Calculated properties

TiPt₂ (space group Cmmm) by SCAN => mean density of states in a window of roughly ±0.2 eV centred on E_F 0.582 states/eV per atom, spin polarization near the Fermi level 42.46 %, maximum local spin moment 0.458 μ_B
AlB2-type niobium diboride (space group P6/mmm), uniaxial strain ∥ [0001]: +1% by WC => volume per atom 9.2 Å³ per atom
CaGe2 (space group I4/mmm) by MACE-MPA-0 (machine-learned potential) (remark: doubtful: the cell is unstable against strain in DFT) => elastic constant C11 43.72 GPa, elastic constant C12 27.28 GPa, elastic constant C13 4.28 GPa, elastic constant C33 141.5 GPa, elastic constant C44 -19.82 GPa
WMoCAl (space group P3m1) by r2SCAN => ΔH_f -0.07 eV per atom
Ba₃ZnCd₂ (space group P3̄m1) by PBEsol => theoretical E_g 0.00 eV
hcp Re (space group P63/mmc), -2.4% biaxial strain in the (0001) plane by r2SCAN => lowest zone-center optical phonon frequency (negative if imaginary) 87.86 cm⁻¹
wurtzite silicon carbide by PBEsol => shear modulus (VRH average) 184.7 GPa, modulus of elasticity (Hill average) 434.2 GPa, relative energy vs. the sphalerite-type polymorph 2.02 meV atom⁻¹, Poisson's ratio (Voigt–Reuss–Hill average) 0.175, empirically estimated Vickers hardness 27.89 GPa; vs measured: SiC (hexagonal, P63mc): Vickers hardness 2500 kgf/mm², or 24.52 GPa (load 50-1000 g); SiC (phase not stated): shear modulus 192 GPa (ceramic, armour-grade tile, density 3.154 g/cm3, ultrasonic), Poisson's ratio 0.17 (ceramic grade SiC-1); SiC (α, P63mc): Young's modulus 490 GPa (single crystal, whisker, tensile modulus along whisker axis)
cubic potassium bismuthide by LDA (VWN) (remark: doubtful: the gap is so narrow that the bands may be crossed or inverted) => theoretical E_g 0.10 eV
AlBP2 (space group P3m1) by PBEsol => Θ_D (elastic) 686.3 K
CaAl₂Si₂ (space group P3̄m1), same cell size and shape as SrAl₂Si₂ by PBE+SOC => mean density of states in a window of roughly ±0.2 eV centred on E_F 0.113 states/eV per atom
zinc-blende CdTe (space group F-43m) by PBEsol => hole conductivity effective mass (directional harmonic mean) 0.133 m₀, shear modulus (VRH average) 14.08 GPa, modulus of elasticity (Hill average) 37.98 GPa, elastic constant C11 53.14 GPa, elastic constant C12 36.07 GPa; vs measured: hole mass 0.72 m_e, shear modulus 14.2 GPa, Young's modulus 36.52 GPa (cubic), C11 53.3 GPa (single crystal, 293 K, ultrasonic), C12 37.4 GPa (293 K)
layered lithium cobalt oxide (space group R3̄m), under biaxial strain of -1.2% in the (0001) plane by PBEsol => strain-induced change in total energy 3.354 meV atom⁻¹, mean in-plane normal stress in the tension-positive convention -5.345 GPa
AuAgIn (space group F4̄3m) by r2SCAN => a-axis lattice constant 6.431 angstrom, crystallographic density D_x 10.48 g/cm³, average distance from each atom to its closest neighbor 2.785 angstrom
MoSi2-type Hf₂Cu (space group I4/mmm) by r2SCAN => mean density of states in a window of roughly ±0.2 eV centred on E_F 0.459 states/eV per atom, Fermi velocity averaged over the Fermi surface 4.051 10⁵ m/s, intraband plasma frequency ω_p (isotropic average) 3.488 eV, ħω_p,ab 3.726 eV, free-carrier plasma energy in the c direction 2.955 eV, orientationally averaged ρλ figure of merit 18.96 10⁻¹⁶ Ω m²
hexagonal lanthanum oxysulfide, at 16 gigapascals by LDA => theoretical E_g^dir 3.377 eV
Y4SeS3 (space group Pm-3m) by LDA => ΔH_f -2.17 eV per atom